Compound  Space group  Theory  Elastic stiffness constant C44 [GPa]  ν_H  Longitudinal sound velocity v_l (polycrystalline) [km/s]  Transverse sound velocity v_t of the polycrystalline aggregate [km/s]  Debye temperature from elastic constants [K]
Au2CuSn  R3m  PET-OMAD-S (machine-learned potential)  8.79  0.451  2.958  0.885  113.7